Calculated properties

Calculations on YGe₃ (Cmcm, no. 63) with HSE06 yield a computed band gap of 0.00 eV. Calculations on a film with its surfaces parallel to the (001) planes of La₂SnO (thickness ≈ 9 Å, indices referred to the ordered cell, Y substituted for the outermost La) with HSE06 yield a computed band gap of 0.00 eV.